Computed values

Within r²SCAN on r²SCAN+rVV10 geometries, a free-standing (001) film of 2 cation layers cut from tetragonal (P42/nmc) Hf0.5Zr0.5O2 (indexed on a 3.6 × 3.6 × 5.2 Å cell, Hf and Zr in alternate planes, with 2 H2O taken up on each face per 26 Å² cell) (remark: not checked against measurements; it may have no barrier to the lower form; sensitive to the arrangement of H; only metastable) is found to have a magnitude of the difference between its faces' vacuum levels of 0.51 eV.
Within RPBE//rev-vdW-DF2, the reaction AlH(Cp)* → Al(Cp)* + H* on Al-terminated NiAl(100) (remark: an adsorbate's ring lies on the surface, and has nearly left its metal) is found to have an activation barrier from the adsorbed reactant of 0.62 eV.
interstitial O at the coincidence interface of Pnma NiSi(010) with Ta-terminated WC-type TaN(0001) (one solute atom per 1.42 nm², matched at 5:19 surface cells, rotated by 7.4°, TaN strained by 3.5% and -3%) was studied in r2SCAN meta-GGA (remark: not checked against measurements; an idealized interface, with no sites tried inside the TaN), where its segregation energy from its most stable form, which pushes one Ni off its site into an interstice, in bulk NiSi (negative if bound) (most stable site) equals -3.15 eV.
Within rev-vdW-DF2, an ordered monolayer of the amine C12H27N (R-NH2 → RNH2*, R = dodecyl) on bare RuAl(110) (3.99 molecules per nm², 1 per cell) (remark: not checked against measurements; r2SCAN+rVV10's magnetism here may be an artefact) is found to have a reaction energy per molecule (from the uncoated surface and the gas, negative if favourable) of -1.98 eV, a reaction energy per area (from the uncoated surface and the gas, negative if favourable) of -7.9 eV/nm² and a work function of the uncoated surface of 4.97 eV.
Within harmonic transition-state theory on optB88-vdW//rev-vdW-DF2, the reaction MoH2(EtCp)2* + H* → MoH2(EtCp)* + EtCpH* on Mo(110) precovered with 9.1 H per nm² (1.75 nm² cell, EtCpH: 1-ethylcyclopentadiene) (remark: the same calculation in rev-vdW-DF2 missed its lab check on clean surfaces' barriers; an adsorbate's ring lies on the surface, and has nearly left its metal; the barrier may be too low, as DFT didn't follow the whole path; DFT didn't follow the whole path; may be too fast, as any rise to the separated fragments isn't counted) is found to have a log10 of the forward rate constant in s⁻¹ (200 °C, per site at unit coverages) of -18.1, a log10 of the forward rate constant in s⁻¹ (300 °C, per site at unit coverages) of -12.8 and a log10 of the forward rate constant in s⁻¹ (400 °C, per site at unit coverages) of -9.0.
gaseous TaCl4(dmp) (name: tetrachloro(3-dimethylaminopropyl)tantalum) was studied in G0W0@ωB97X-D3(BJ)//ωB97X-D3(BJ) (remark: not checked against measurements), where its binding energy of occupied level 19 (counted from the highest, with levels of like energy grouped) equals 19.5 eV, its binding energy of occupied level 20 (counted from the highest, with levels of like energy grouped) equals 20.9 eV, its binding energy of occupied level 21 (counted from the highest, with levels of like energy grouped) equals 22.5 eV, its binding energy of occupied level 22 (counted from the highest, with levels of like energy grouped) equals 23.6 eV, its binding energy of occupied level 23 (counted from the highest, with levels of like energy grouped) equals 24.2 eV and its binding energy of occupied level 24 (counted from the highest, with levels of like energy grouped) equals 24.8 eV.
A Ni interstitial (Ni_{i}) in γ-InSe (R3m) was studied in r²SCAN+rVV10 with HSE06 band edges (remark: a lower state may be missing; less sure for a partly filled d or f shell), where its transition level above valence band (+1/0) equals 0.34 eV and its transition level below conduction band (+1/0) equals 0.81 eV.
Substitutional Fe on the Ga site complexed with substitutional Mg on the Ga site (Fe_{Ga}–Mg_{Ga}) in wurtzite GaN (charge -1, Cs symmetry, local vibrational mode: the 3rd highest of 3, in a phonon gap) was studied in r2SCAN meta-GGA (remark: its lab check passed, but had no case like this), where its isotope shift of the harmonic wavenumber (²⁶Mg in place of ²⁴Mg at the defect's Mg) equals -5.0 cm-1.
Within HSE06 hybrid DFT, substitutional Br on the O site (Br_{O}) in hexagonal GeO2 (remark: the host's gap may be too narrow; this method missed its lab check) is found to have a transition level above valence band (+1/-1) of 4.80 eV and a transition level below conduction band (+1/-1) of 0.79 eV.
A surface Hf atom (bonded to 5 O and N, and to O of the adsorbate; 1.2 Å below the adsorbate-free surface's top heavy atom) beside intact adsorbed MeOH on aminated m-HfO2(001) with 3.8 bridging NH2/nm² and 3.8 bridging OH/nm² (coverage 0.95 per nm²) was studied in r²SCAN+rVV10 (remark: the surface is metastable, as it has a lower form), where its shortest bond length Hf-O equals 1.99 Å, its longest bond length Hf-O equals 2.23 Å, its bond length Hf-N equals 2.21 Å and its bond length Hf-O (to the adsorbate) equals 2.39 Å.
The reaction Ge-Ge + CH3OH → Ge-OCH3 + H-Ge of one molecule with one Ge-Ge bond in vitreous GeSe (at one 2.52 Å bond picked for a low transition state and for a low product, with the attacked Ge bonded to 3 Se and 1 Ge, and the leaving Ge to 2 Se and 2 Ge at angles of 96°, 102° and 140° to the bond) was studied in r²SCAN+rVV10 (remark: a learned potential made the glass; other bonds change too; a higher saddle may lie on the way), where its zero-point correction to the transition-state energy (relative to the free gas and the empty glass) equals -0.10 eV.
Within DD-PBE0 on HSE06 geometries, substitutional Si on the B site complexed with a B-site vacancy (Si_{B}–V_{B}) in BN (F-43m) (charge -1, spin 1/2, about Cs symmetry, nucleus: B with 4 N at 1.52 to 1.59 Å, 1.52 Å from the atom with the most spin) is found to have an isotropic ¹¹B hyperfine coupling a of -19.6 MHz, an axial ¹¹B hyperfine coupling b (A∥ = a + 2b) of 3.05 MHz, a quadrupole coupling eQVzz/h of ¹¹B of 0.49 MHz and a net spin on the atom (in its Voronoi cell) of -0.007 electrons.
polar o-Hf0.5Zr0.5O2 with 3.12% of the cations replaced by Zn and 1.56% of the O sites left vacant as compensation ((001) film at -2% biaxial strain, one quasi-random Zr16Hf15ZnO63 cell, uniform polarization reversal with the polar and spacer layers swapping roles) was studied in GGA-PBEsol (remark: not checked against measurements), where its switching barrier equals 59.9 meV per formula unit, its energy of the reversed state relative to the start, with the dopants left in place equals 24.3 meV per formula unit and its spontaneous polarization (half the charge switched along c) equals 56.8 μC/cm².
Within HSE06 on r²SCAN geometries, an O atom (bonded to 1 In and 2 Ga at 1.81 to 2.20 Å) in amorphous In-Ga-Zn oxide (In:Ga:Zn = 2:1:1) (defect-free, quenched sample 8) (remark: such values missed their lab check; a learned potential made the glass) is found to have a quadrupole coupling C_Q of ¹⁷O of -4.77 MHz.
A substitutional In impurity complexed with a substitutional N impurity (In_{Ge}–N_{Ge}) in diamond-cubic Ge (Fd-3m) (at the measured lattice, charge 0, atom: In with 1 N at 2.34 Å and 3 Ge at 2.60 to 2.61 Å, part of the defect) was studied in r2SCAN meta-GGA, where its Bader charge of In (ground state) equals 0.65 e.
Within PBEsol (partly with r²SCAN force constants) + T-matrix and Boltzmann transport, substitutional Pb on the Zn site (Pb_{Zn}) in wurtzite OZn (neutral, 1e20 defects/cm³) (remark: the same calculation in r2SCAN missed its lab check; the longest shear waves are probably too slow) is found to have a mean phonon-defect scattering rate from the force-constant change alone (0.5 THz) of 0.098 ns⁻¹ and a mean phonon-defect scattering rate from the force-constant change alone (1 THz) of 1.9 ns⁻¹.